Q: What does r2SCAN meta-GGA give for ErWB4 in Pbam, No. 55?
A: The B0 is 235 GPa.